DFT results

We ran WC on the (110) surface plane of SrCd₂ in Imma (thickness t = 6.4 Å) and found that its workfunction is 2.43 eV.